Simulation summary

* orthorhombic TiNb3O8 (Immm), under 16 GPa: SCAN average DOS within approximately ±0.4 eV of the Fermi level 0.317 states/eV per atom
* Fe2Ni3Zn (P4/mmm): LDA average DOS within approximately ±0.4 eV of the Fermi level 1.723 states/eV per atom, max. atomic spin moment m_s 0.001 μB
* tetragonal YCu4Al8 (I4/mmm): PBEsol average DOS within approximately ±0.4 eV of the Fermi level 0.266 states/eV per atom
* orthorhombic HfSnSe4 (Pmn2_1), under 20 GPa: PBE average DOS within approximately ±0.4 eV of the Fermi level 0.206 states/eV per atom
* Pd2TeSe3 (P21), +1% uniaxial strain along [001]: PBEsol average DOS within approximately ±0.4 eV of the Fermi level 0.562 states/eV per atom, E_strained − E_unstrained 0.326 meV/atom, axial stress under uniaxial loading (tensile positive) 0.535 GPa
* monoclinic TiWTa2 (C2/m), C2/m chemical order, 44% hetero-pairs: SCAN average DOS within approximately ±0.4 eV of the Fermi level 1.206 states/eV per atom
* tetragonal AgCu11Al4 (P-4m2): PBEsol+D3(BJ) average DOS within approximately ±0.4 eV of the Fermi level 0.300 states/eV per atom
* rhombohedral Pt2CoNiSi8 (R3m): RPBE average DOS within approximately ±0.4 eV of the Fermi level 0.222 states/eV per atom
* HfW3Mo2N6 (P-3m1), at 16 GPa: PBE average DOS within approximately ±0.4 eV of the Fermi level 0.373 states/eV per atom
* LiZnC12 (P6/mmm), -1.6% biaxial strain in the (11-20) plane: PBE average DOS within approximately ±0.4 eV of the Fermi level 0.132 states/eV per atom, E_strained − E_unstrained 6.407 meV/atom, mean in-plane normal stress in the tension-positive convention -4.923 GPa
* monoclinic Sn6C5 (C2/m): LDA average DOS within approximately ±0.4 eV of the Fermi level 0.296 states/eV per atom
* monoclinic TiTaAl2 (C2/m), +1.5% [010] uniaxial strain, lateral dimensions fixed: LDA average DOS within approximately ±0.4 eV of the Fermi level 0.627 states/eV per atom
* trigonal Ru4Ir3 (P3m1), +1.5% [11-20] uniaxial strain, lateral dimensions fixed: LDA average DOS within approximately ±0.4 eV of the Fermi level 0.896 states/eV per atom
* tetragonal HfZrNb2O8 (P-4m2), (001) biaxial strain, ε = +3%: r2SCAN (remark: doubtful) average DOS within approximately ±0.4 eV of the Fermi level 0.493 states/eV per atom
* hexagonal Mn5Si3 (P6_3/mcm), (0001) biaxial strain, ε = +1.5%: PBE average DOS within approximately ±0.4 eV of the Fermi level 1.254 states/eV per atom, E_strained − E_unstrained 7.824 meV/atom, mean in-plane normal stress in the tension-positive convention 7.100 GPa
* monoclinic TaPt3S6Se2 (P2/m), +2% (100) biaxial strain, out-of-plane dimension fixed: PBE+D3(BJ) (remark: doubtful: the average over energy may be far from the value at the Fermi level itself, and can even change the other way) average DOS within approximately ±0.4 eV of the Fermi level 0.337 states/eV per atom